Computed values

crystal, system, theory, remark, result
isolated system of one neutral boron atom and one neutral sulfur atom, "energies in the center-of-mass system, classical scattering by the repulsive branch of the lowest state identified", scalar-relativistic LDA, not checked against measurements, momentum-transfer cross section (at 100 eV) 1.84 Å²; momentum-transfer cross section (at 300 eV) 0.895 Å²; momentum-transfer cross section (at 1000 eV) 0.362 Å²; momentum-transfer cross section (at 3000 eV) 0.129 Å²
an isolated pair of neutral Nb and Sb atoms, "lowest electronic state found, classical scattering by the repulsive part of the potential, by centre-of-mass energy", scalar-relativistic ωB97M-V, not checked against measurements, momentum-transfer cross section (at 100 eV) 5.47 Å²; momentum-transfer cross section (at 300 eV) 3.41 Å²; momentum-transfer cross section (at 1000 eV) 1.88 Å²; momentum-transfer cross section (at 3000 eV) 1.02 Å²
isolated system of one neutral chromium atom and one neutral bromine atom, "energies in the center-of-mass system, classical scattering by the repulsive branch of the lowest state identified", scalar-relativistic LDA, not checked against measurements, momentum-transfer cross section (at 100 eV) 3.86 Å²; momentum-transfer cross section (at 300 eV) 2.38 Å²; momentum-transfer cross section (at 1000 eV) 1.24 Å²; momentum-transfer cross section (at 3000 eV) 0.611 Å²
isolated system of one neutral nitrogen atom and one neutral iron atom, "energies in the center-of-mass system, classical scattering by the repulsive branch of the lowest state identified", scalar-relativistic LDA, not checked against measurements, momentum-transfer cross section (at 100 eV) 1.78 Å²; momentum-transfer cross section (at 300 eV) 1.09 Å²; momentum-transfer cross section (at 1000 eV) 0.540 Å²; momentum-transfer cross section (at 3000 eV) 0.226 Å²
an isolated pair of neutral I and Ir atoms, "lowest electronic state found, classical scattering by the repulsive part of the potential, by centre-of-mass energy", scalar-relativistic Hartree-Fock, not checked against measurements, momentum-transfer cross section (at 100 eV) 5.84 Å²; momentum-transfer cross section (at 300 eV) 3.86 Å²; momentum-transfer cross section (at 1000 eV) 2.22 Å²; momentum-transfer cross section (at 3000 eV) 1.25 Å²
isolated system of one neutral fluorine atom and one neutral rhodium atom, "energies in the center-of-mass system, classical scattering by the repulsive branch of the lowest state identified", scalar-relativistic ωB97M-V, not checked against measurements, momentum-transfer cross section (at 100 eV) 2.77 Å²; momentum-transfer cross section (at 300 eV) 1.67 Å²; momentum-transfer cross section (at 1000 eV) 0.868 Å²; momentum-transfer cross section (at 3000 eV) 0.404 Å²
isolated system of one neutral cesium atom and one neutral bismuth atom, "energies in the center-of-mass system, classical scattering by the repulsive branch of the lowest state identified", scalar-relativistic LDA, not checked against measurements, momentum-transfer cross section (at 100 eV) 6.61 Å²; momentum-transfer cross section (at 300 eV) 4.20 Å²; momentum-transfer cross section (at 1000 eV) 2.40 Å²; momentum-transfer cross section (at 3000 eV) 1.33 Å²
isolated system of one neutral iron atom and one neutral antimony atom, "energies in the center-of-mass system, classical scattering by the repulsive branch of the lowest state identified", scalar-relativistic MP2, "not checked against measurements; less sure, as one determinant describes the pair poorly", momentum-transfer cross section (at 100 eV) 4.39 Å²; momentum-transfer cross section (at 300 eV) 2.79 Å²
isolated system of one neutral titanium atom and one neutral vanadium atom, "energies in the center-of-mass system, classical scattering by the repulsive branch of the lowest state identified", scalar-relativistic MP2, "not checked against measurements; less sure, as one determinant describes the pair poorly; far from CCSD(T), as second order isn't enough", momentum-transfer cross section (at 100 eV) 2.90 Å²; momentum-transfer cross section (at 300 eV) 1.80 Å²; momentum-transfer cross section (at 1000 eV) 0.975 Å²; momentum-transfer cross section (at 3000 eV) 0.469 Å²
isolated system of one neutral fluorine atom and one neutral niobium atom, "energies in the center-of-mass system, classical scattering by the repulsive branch of the lowest state identified", scalar-relativistic r2SCAN, not checked against measurements, momentum-transfer cross section (at 100 eV) 2.69 Å²; momentum-transfer cross section (at 300 eV) 1.65 Å²; momentum-transfer cross section (at 1000 eV) 0.845 Å²; momentum-transfer cross section (at 3000 eV) 0.384 Å²
an isolated pair of neutral V atoms, "lowest electronic state found, classical scattering by the repulsive part of the potential, by centre-of-mass energy", scalar-relativistic PBE0, not checked against measurements, momentum-transfer cross section (at 100 eV) 2.81 Å²; momentum-transfer cross section (at 300 eV) 1.77 Å²; momentum-transfer cross section (at 1000 eV) 0.978 Å²; momentum-transfer cross section (at 3000 eV) 0.478 Å²
isolated system of one neutral carbon atom and one neutral sulfur atom, "energies in the center-of-mass system, classical scattering by the repulsive branch of the lowest state identified", scalar-relativistic MP2, not checked against measurements, momentum-transfer cross section (at 100 eV) 1.96 Å²; momentum-transfer cross section (at 300 eV) 1.00 Å²; momentum-transfer cross section (at 1000 eV) 0.407 Å²
isolated system of one neutral beryllium atom and one neutral zirconium atom, "energies in the center-of-mass system, classical scattering by the repulsive branch of the lowest state identified", scalar-relativistic ωB97M-V, not checked against measurements, momentum-transfer cross section (at 100 eV) 2.26 Å²; momentum-transfer cross section (at 300 eV) 1.21 Å²; momentum-transfer cross section (at 1000 eV) 0.526 Å²; momentum-transfer cross section (at 3000 eV) 0.208 Å²
an isolated pair of neutral Rb and Os atoms, "lowest electronic state found, classical scattering by the repulsive part of the potential, by centre-of-mass energy", scalar-relativistic MP2, "not checked against measurements; less sure, as one determinant describes the pair poorly", momentum-transfer cross section (at 100 eV) 4.97 Å²; momentum-transfer cross section (at 300 eV) 3.26 Å²; momentum-transfer cross section (at 1000 eV) 1.86 Å²; momentum-transfer cross section (at 3000 eV) 1.03 Å²
isolated system of one neutral arsenic atom and one neutral gold atom, "energies in the center-of-mass system, classical scattering by the repulsive branch of the lowest state identified", scalar-relativistic ωB97M-V, not checked against measurements, momentum-transfer cross section (at 100 eV) 4.80 Å²; momentum-transfer cross section (at 300 eV) 3.17 Å²; momentum-transfer cross section (at 1000 eV) 1.80 Å²; momentum-transfer cross section (at 3000 eV) 0.994 Å²
isolated system of one neutral barium atom and one neutral iridium atom, "energies in the center-of-mass system, classical scattering by the repulsive branch of the lowest state identified", scalar-relativistic MP2, "not checked against measurements; less sure, as one determinant describes the pair poorly; far from CCSD(T), as second order isn't enough", momentum-transfer cross section (at 1000 eV) 2.26 Å²; momentum-transfer cross section (at 3000 eV) 1.27 Å²
an isolated pair of neutral O and Tl atoms, "lowest electronic state found, classical scattering by the repulsive part of the potential, by centre-of-mass energy", scalar-relativistic Hartree-Fock, not checked against measurements, momentum-transfer cross section (at 100 eV) 3.30 Å²; momentum-transfer cross section (at 300 eV) 1.98 Å²; momentum-transfer cross section (at 1000 eV) 1.01 Å²; momentum-transfer cross section (at 3000 eV) 0.488 Å²
isolated system of one neutral fluorine atom and one neutral iron atom, "energies in the center-of-mass system, classical scattering by the repulsive branch of the lowest state identified", scalar-relativistic ωB97M-V, not checked against measurements, momentum-transfer cross section (at 100 eV) 2.20 Å²; momentum-transfer cross section (at 300 eV) 1.24 Å²; momentum-transfer cross section (at 1000 eV) 0.620 Å²; momentum-transfer cross section (at 3000 eV) 0.277 Å²
an isolated pair of neutral B and F atoms, "lowest electronic state found, classical scattering by the repulsive part of the potential, by centre-of-mass energy", scalar-relativistic MP2, not checked against measurements, momentum-transfer cross section (at 100 eV) 1.14 Å²; momentum-transfer cross section (at 300 eV) 0.619 Å²; momentum-transfer cross section (at 1000 eV) 0.218 Å²; momentum-transfer cross section (at 3000 eV) 0.0709 Å²
isolated system of one neutral cadmium atom and one neutral xenon atom, "energies in the center-of-mass system, classical scattering by the repulsive branch of the lowest state identified", scalar-relativistic r2SCAN, not checked against measurements, momentum-transfer cross section (at 100 eV) 5.69 Å²; momentum-transfer cross section (at 300 eV) 3.65 Å²; momentum-transfer cross section (at 1000 eV) 2.08 Å²; momentum-transfer cross section (at 3000 eV) 1.12 Å²
an isolated pair of neutral Zn and Au atoms, "lowest electronic state found, classical scattering by the repulsive part of the potential, by centre-of-mass energy", scalar-relativistic Hartree-Fock, not checked against measurements, momentum-transfer cross section (at 100 eV) 4.72 Å²; momentum-transfer cross section (at 300 eV) 3.01 Å²; momentum-transfer cross section (at 1000 eV) 1.69 Å²; momentum-transfer cross section (at 3000 eV) 0.947 Å²
an isolated pair of neutral Fe and Mo atoms, "lowest electronic state found, classical scattering by the repulsive part of the potential, by centre-of-mass energy", scalar-relativistic ωB97M-V, not checked against measurements, momentum-transfer cross section (at 100 eV) 3.53 Å²; momentum-transfer cross section (at 300 eV) 2.32 Å²; momentum-transfer cross section (at 1000 eV) 1.35 Å²; momentum-transfer cross section (at 3000 eV) 0.715 Å²
isolated system of one neutral silicon atom and one neutral technetium atom, "energies in the center-of-mass system, classical scattering by the repulsive branch of the lowest state identified", scalar-relativistic r2SCAN, not checked against measurements, momentum-transfer cross section (at 100 eV) 3.67 Å²; momentum-transfer cross section (at 300 eV) 2.24 Å²; momentum-transfer cross section (at 1000 eV) 1.11 Å²; momentum-transfer cross section (at 3000 eV) 0.532 Å²
isolated system of one neutral magnesium atom and one neutral rubidium atom, "energies in the center-of-mass system, classical scattering by the repulsive branch of the lowest state identified", scalar-relativistic LDA, not checked against measurements, momentum-transfer cross section (at 100 eV) 3.69 Å²; momentum-transfer cross section (at 300 eV) 1.98 Å²; momentum-transfer cross section (at 1000 eV) 0.968 Å²; momentum-transfer cross section (at 3000 eV) 0.440 Å²